Computed values

WMo2SnS8 (Pm, no. 6), 2D slab, 2L by LDA -> calculated band gap 0.00 eV
BeHg5Te6 (Cm, no. 8), silver substituting for mercury (Ag_Hg) (site 1 of 3), 1 of 15 replaced by SOGGA -> energy of substitution 0.50 eV
Zr2IrP (P2_1/m, no. 11) by r²SCAN -> near-Fermi-level density of states (DOS, window half-width ≈ 0.2 eV) 0.634 states/eV per atom
Cd3Hg2Se2Te3 (Cm) by r²SCAN -> volume 32.8 Å³/atom
NbCoGe (Pnma, no. 62) by vdW-DF3-opt2 -> near-Fermi-level density of states (DOS, window half-width ≈ 0.4 eV) 0.613 states/eV per atom
Fe5Ga (C2/m, no. 12), (110) facet, 10.4 Å thick by GGA-PBEsol -> near-Fermi-level density of states (DOS, window half-width ≈ 0.2 eV) 0.930 states/eV per atom, spin polarization P close to the Fermi level -27.10 %, maximum local spin moment 2.629 Bohr magnetons
LaPt4Zn (F-43m), Ni substituting for Pt, 1 in 16 by GGA-PBEsol -> near-Fermi-level density of states (DOS, window half-width ≈ 0.4 eV) 0.457 states/eV per atom
TiIrPt (P6_3/mmc, no. 194) by r²SCAN -> unit cell dimension a 4.361 Å, lattice parameter c 5.438 Å, ρ 16.13 g/cm3, mean nearest-neighbour (NN) spacing 2.585 Å, shortest nearest-neighbor distance 2.518 Å